Calculated properties

* Au2Zr [#139], (110) face, 10.0 Å thick film: DFT-PBEsol γ_surf 1.30 J m-2
* SnCuBa [#12], (110) face, 16.6 Å thick film: DFT (r2SCAN) γ_surf 0.83 J m-2
* Sn2Zr4CN [#164], (11-20) face, 5.0 Å thick film: DFT-PBEsol γ_surf 1.90 J m-2
* ordered Ge0.5Si0.5O2 [#65], (010) face, 9.2 Å thick film: DFT (LDA) γ_surf 1.48 J m-2
* NbAu4Ag [P4/mmm], (110) surface, 8.1 Å film: DFT (r2SCAN) γ_surf 1.32 J m-2
* Nb3W4Mo [P4mm], (110) surface, 4.5 Å film: DFT-PBEsol γ_surf 3.04 J m-2
* chalcopyrite CuBSe2, (110) face, 9.3 Å thick film: r²SCAN+D3(BJ)-ATM γ_surf 0.43 J m-2
* LaBa8 [#139], (100) face, 12.6 Å thick film: DFT-PBEsol γ_surf 0.45 J m-2
* Al2Zn3Mg2 [#12], (010) face, 10.2 Å thick film: DFT (r2SCAN) γ_surf 0.98 J m-2
* Sn2GaZr5 [#140], (100) face, 11.1 Å thick film: SevenNet-l3i5 (machine-learned potential) γ_surf 1.40 J m-2
* GaIn5As2Sb4 [#5], (100) face, 6.7 Å thick film: hybrid DFT (HSE06) (remark: doubtful: it includes the strain energy of another functional's geometry) γ_surf 0.48 J m-2
* Ca4Mg [P-421c], (110) surface, 9.9 Å film: hybrid DFT (HSE06) (remark: doubtful: it includes the strain energy of another functional's geometry) γ_surf 0.49 J m-2
* Fe2Pt [I41/amd], (001) surface, 11.3 Å film: MACE-MPA-0 (machine-learned potential) γ_surf 1.81 J m-2
* Zn2HgTe3 [#9], (010) face, 13.2 Å thick film: r²SCAN+SOC (remark: doubtful: it includes the strain energy of another functional's geometry) γ_surf 0.23 J m-2
* AuAg3 [C2/m], (010) surface, 4.3 Å film: PET-OMat-S (machine-learned potential) γ_surf 0.89 J m-2
* ordered In0.6Ga0.4As [#5], (100) face, 4.7 Å thick film: DFT (r2SCAN) γ_surf 0.99 J m-2
* In4Rh5Zr [#123], (110) face, 4.6 Å thick film: DFT-PBEsol γ_surf 1.40 J m-2
* Mn4GeS8 [#216], (001) face, 4.6 Å thick film: r²SCAN+rVV10 (remark: doubtful: it includes the strain energy of another functional's geometry) γ_surf 0.30 J m-2
* Sn4AgCo2 [#166], (10-11) face, 10.7 Å thick film: BEEF-vdW (remark: doubtful: it includes the strain energy of another functional's geometry) γ_surf 0.85 J m-2
* Ni2CoFe [#164], (10-10) face, 8.5 Å thick film: DFT (LDA) (remark: doubtful: it includes the strain energy of another functional's geometry) γ_surf 3.04 J m-2
* Hf5Se4 [#87], (110) face, 14.6 Å thick film: PET-MAD-S 1.6 (machine-learned potential) γ_surf 0.71 J m-2
* Sc8Y [#139], (110) face, 13.8 Å thick film: WC (remark: doubtful: it includes the strain energy of another functional's geometry) γ_surf 1.31 J m-2
* Au6Sr2Ba [#191], (10-10) face, 7.1 Å thick film: PET-OMat-S (machine-learned potential) γ_surf 0.61 J m-2
* CoCaTeO5 [#15], (110) face, 10.1 Å thick film: DFT (r2SCAN) γ_surf 0.83 J m-2